We ran DFT-PBEsol on Cu₃AgAl₄O₈ (space group R-3m) and found that its c33 is 556.1 GPa, its c44 is 34.99 GPa, its Poisson's ratio from the Hill-averaged bulk and shear moduli is 0.308, its longitudinal wave velocity of the polycrystalline aggregate is 7.201 km/s, its speed of sound (shear waves, polycrystal) is 3.791 km/s and its Debye temperature from elastic wave velocities is 582.6 K.